Simulation summary

Crystal & Space group & Theory & D$_{calc}$ [g/cm³] & Decomposition energy ΔE$_{d}$ (compound minus competing phases) [meV per atom] & E$_{coh}$ per atom [eV/atom] & DOS at E$_{F}$ [per eV per atom] \\
\hline
Sr$_{2}$LaY$_{2}$Se$_{4}$I$_{2}$ & P$\bar{3}$m1, no. 164 & r²SCAN+rVV10 & 5.29 & 41 & 4.86 & 0.40 \\